## Ba<sub>3</sub>BiCuO<sub>18</sub>Sr<sub>2</sub>Ti<sub>5</sub> (P3m1)
DFT-r2SCAN results
volume: 12.6 Å³ per atom